We ran r2SCAN+rVV10 on the etch step (*O)SiF3 + ClF3(g) → *OClF2 + SiF4(g) (ClF3 breaking the last Si-O back bond; once the site has reacted with 1 HF) on amorphous SiO2 with an areal fluorine density of 4.1 atoms/nm² (Si site with initial Si-F bond lengths of 1.56, 1.57 and 1.57 Å and Si-O of 1.61 Å, cleavage of the 1.61 Å bond, 1.45 nm² surface cell) (remark: one edge is a state of the slab's back; one patch of a glass that a learned potential made; one site of one small amorphous model; the surface is metastable, as it has a lower form) and found that its calculated band gap Eg of the thin slab after reaction (surface states included, any gas-phase product removed) is 2.96 eV. When the etch step (*N)HfF3 + HF(g) + H2O(g) → *NH + HfF4(g) + H2O(g) (HF breaking the last Hf-N back bond, with H2O as the proton's relay; once the site has reacted with 2 HF; Hf in place of the reacting Si atom; the site also has a dative bond to *NH2) on β-Si3N4(0001) with NH2 and NH coverages of 6.0 and 6.0 nm⁻² (periodic slab with a lateral area of 1.50 nm²) is calculated with HSE06-D3(BJ)//r2SCAN+rVV10, the calculated initial thin-slab band gap including surface states is 4.71 eV, the E_HOMO (slab, before reaction, vs. vacuum) is -5.71 eV, the lowest unoccupied orbital energy of the initial slab on the absolute vacuum scale is -1.01 eV, the calculated band gap Eg of the thin slab after reaction (surface states included, any gas-phase product removed) is 4.17 eV, the slab HOMO energy vs. vacuum after reaction, with any gas-phase product removed is -4.90 eV and the lowest unoccupied energy level of the slab relative to vacuum after the reaction step and removal of any gaseous product is -0.73 eV.